* clean 2×1 reconstruction of Si(001), using a four-dimer slab cell, reaction Si2H6(g) → SiH3* + SiH3* (dissociative adsorption; the two halves go to facing atoms of two dimer rows) at whichever two nearby dimer atoms give the lowest path (bare Si and bare Si), 1.18 nm² simulation cell: HSE06-D3(BJ)//r²SCAN+rVV10 (remark: r2SCAN+rVV10 missed its lab check on barriers; a spin crossing wasn't calculated; a state with two lone dangling bonds may have a lower, spin-polarized form; its electronic state is in doubt) reverse barrier 1.98 eV
* an O vacancy near the interface of amorphous SiO2 on amorphous InGaZnO4 (model 2), 1.8 Å into the amorphous SiO2 from interface 1, total charge 0, reaction: Si-Si + HF → Si-F + H-Si: HSE06 (remark: one path at one site in one model; may include a change elsewhere in the stack; not checked against measurements) reverse barrier 3.79 eV